Pt8SiGe3 [P4/mmm] was studied in r2SCAN+D3(BJ)-ATM, where its volume equals 16.2 Å³ per atom.